formula & space group & case & theory & remark & calculated energy band gap [eV] \\
\hline
C$_{10}$H$_{16}$N$_2$O$_8$Pd & #1 & pressurized to 1 GPa & GW (G0W0 from r2SCAN) & - & 5.44 \\
Ni5CuSb2 & R3m & R3m order with 75% unlike pairs & HSE06 & - & 0.00 \\
La$_2$Mn$_4$Sn$_4$Y & #71 & pressurized to 6 GPa & PBEsol+DMFT & not the ground state & 0.00 \\
Ag$_7$Pt$_3$ & #12 & (001) in-plane biaxial strain of +0.75% & PBEsol & - & 0.00 \\
AlCo$_4$Ta$_3$ & #123 & - & LDA & - & 0.00 \\
CTe$_2$ (carbon ditelluride) & #60 & (001) in-plane biaxial strain of +0.8% & r2SCAN+D3(BJ) & - & 1.07 \\
BrCdCl$_2$Rb & #123 & - & r2SCAN & - & 2.06 \\
Hg$_2$Pb$_2$S$_3$Te & #160 & - & HSE06 & - & 0.93 \\
BrINa$_2$ & - & isolated sheet, cell parameters taken from Ag$_2$BrI & PBEsol+D3(BJ)+U & - & 3.00 \\
CuRuW & #107 & (110) plane strained biaxially by +2%, remaining dimensions unchanged & vdW-DF-C09 & - & 0.00 \\
MnO$_8$V$_3$Zn$_2$ & #166 & (0001) in-plane biaxial strain of -1.5% & PBEsol & - & 0.00 \\
Sn2BiSbTe5 & P1 & P1 order with 67% unlike pairs & PBEsol & - & 0.00 \\
Hf$_2$Se$_6$Ti & #148 & cell parameters taken from Hf$_2$ZrSe$_6$ & GW (G0W0 from HSE06) & - & 1.34 \\
CsPZn & #187 & - & PBEsol+D3(BJ) & - & 0.77 \\
CoCu$_2$La$_2$NiSi$_4$ & #99 & (110) in-plane biaxial strain of +3% & PBEsol & - & 0.00 \\
C$_2$H$_4$O$_2$SSe & #7 & pressurized to 3 GPa & rev-vdW-DF2 & - & 2.76 \\
LiNiY & #51 & cell parameters taken from YNiCu & HISS & - & 0.00 \\
BaBi$_2$Ca$_2$OSr & #107 & - & SCAN & - & 0.82 \\
Bi$_2$ClS$_4$Y & #12 & - & vdW-DF3-opt1 & - & 1.49 \\
BaSbSr & #139 & cell parameters taken from SrCaSb & r2SCAN & - & 0.00 \\
BaCaCdSb$_2$ & #36 & under uniaxial strain of +1% in the [100] direction & PBEsol+D3 & - & 0.22 \\
CoNiPt$_4$ & #129 & - & PBEsol & - & 0.00 \\
TiSn2S6 & P-31m & on the lattice of HfSn2S6 & HSEsol & - & 0.86 \\
Zr2PdAuGa2 & P-3m1 & P-3m1 order with 25% unlike pairs & PBEsol & - & 0.00 \\